| Compound | Symmetry | System | Functional | Remark | Result |
|---|---|---|---|---|---|
| ordered Ga0.25Al0.75As | P-43m | - | r²SCAN | - | atomic volume 22.8 Å³/atom |
| Ce2 Co3 Ru1 | R-3m | - | r²SCAN | - | rigidity modulus 28 GPa; Young's modulus 78 GPa |
| Ba3 O4 Zn1 | Pnma | - | r²SCAN | - | computed VBM–CBM gap 3.44 eV |
| W3Mo | Fm-3m | - | PBEsol | - | atomic volume 15.6 Å³/atom |
| RbGdW2O8 | C2/c | - | r2SCAN+U+rVV10 | the magnetic order is undecided | net magnetic moment μ 0.00 μB/atom |
| stannite-type Cu2CdSnTe4 | - | (102)-oriented surface | r2SCAN+rVV10 | - | specific surface energy 0.49 J m-2 |
| Au1 Sb1 Sr2 | Fm-3m | temperature: 300 | Boltzmann equation in r2SCAN+rVV10 | - | mean relative spectral width of the phonon modes at 300 K from Boltzmann transport theory at the r²SCAN level 8.74 % |
| Cs2 S3 Si1 | C2/m | (11-1)-oriented surface | r²SCAN | - | ionization energy 4.24 eV |
| Co5 Ga1 Tc6 | Pmma | - | r²SCAN | - | E_form 0.03 eV/atom |
| Cu2 S4 Sn1 Tl2 | Ibam | - | HSE06 | - | computed minimum direct band gap 1.54 eV |
| As1 Ir2 O6 | C2/m | - | r2SCAN+rVV10 | - | density 10.26 g/cm³; decomposition energy (negative if stable) 245 meV/atom; cohesive energy per atom 4.77 eV/atom; D(E_F) 0.22 per eV per atom |
| Ac1 Rh3 Sn2 | P6/mmm | - | r²SCAN | - | computed VBM–CBM gap 0.00 eV |